ZrSnPtS6 in Cm, neutral Zr vacancy, 36-atom cell; r2SCAN meta-GGA; theoretical maximum bandgap in the neighbourhood of the Fermi energy 0.843 eV; theoretical HOMO-LUMO energy gap ΔEHL 0.407 eV
InAl3P3As in P1, Ga-on-Al substitution (site 2 of 3), 1 in 12; DD-r2SCANH; theoretical maximum bandgap in the neighbourhood of the Fermi energy 2.404 eV; theoretical HOMO-LUMO energy gap ΔEHL 2.404 eV
Cs2AgTlF6 in Fm-3m, Ga-on-Tl substitution, 1 in 4; HSE06 hybrid DFT (remark: doubtful); theoretical maximum bandgap in the neighbourhood of the Fermi energy 2.306 eV
CsLi2YBr6 in P1, neutral vacant Br site (site 4 of 6), 30-atom cell; HSE06 hybrid DFT; theoretical maximum bandgap in the neighbourhood of the Fermi energy 4.231 eV; theoretical HOMO-LUMO energy gap ΔEHL 1.172 eV; net spin magnetisation per cell 1 μ_B; maximum atom-resolved spin moment 0.296 μ_B